Formula & Symmetry & Case & Method & Result \\
\hline
NbTa5Mo6 & #71 & - & r²SCAN & longest distance from Nb to its first shell of neighbours 2.784 Å \\
KNbO3 & #38 & P = 7.5 GPa & HSE06 & longest distance from Nb to its first shell of neighbours 2.088 Å; change in volume -5.158 % \\